* amorphous-phase InGaZnO4, O atom (bonded to 1 In and 2 Ga; 3.83 Å from the defect) at interstitial H (charge +1; as a hydroxyl; nearest metals Zn at 2.3 Å, Ga at 2.4 Å, Zn at 2.8 Å, In at 3.0 Å and Ga at 3.1 Å): LAK on r2SCAN geometries (remark: such values missed their lab check; a learned potential made the glass; the structure isn't a minimum in HSE06; includes a lasting rearrangement of the glass) quadrupole coupling C_Q of ¹⁷O 4.95 MHz